{"formula": "TaRhCoZn", "sg": "I-4m2", "case": "at 10 GPa", "xc": "hybrid DFT (HSE06)", "frequency of the lowest Γ-point optical mode (negative values denote imaginary frequencies) [cm⁻¹]": 158.8}